Ta2CrMn2Re in C2/m, no. 12 / r2SCAN meta-GGA (remark: doubtful) / average distance from the Re site to its 12 nearest neighbors 2.700 Å